We ran LDA on wurtzite AlN containing 16.7 at.% gadolinium relative to total cations ((0001) film, equibiaxial strain -2%, one SQS realization (Al$_{40}$Gd$_8$N$_{48}$), single polarization domain) (remark: not checked against measurements) and found that its 33 component of the piezoelectric stress tensor e is 1.32 C/m², its 31 component of the piezoelectric stress tensor e is -0.79 C/m², its 15 component of the piezoelectric stress tensor e is -0.61 C/m² and its piezoelectric modulus e$_{31}$,f of a laterally clamped film is -1.30 C/m².